DFT results

[DFT (r2SCAN)] P3O6N [P-62c]: cell volume per atom = 11 Å³ per atom